Calculated properties

crystal	theory	remark	segregation energy from the same defect in bulk NiSi (negative if bound) [eV]
diffusion of the pair of substitutional Mg and a vacancy on Si sites along the (110) twin boundary in MnP-type NiSi	RPBE	not checked against measurements	-1.11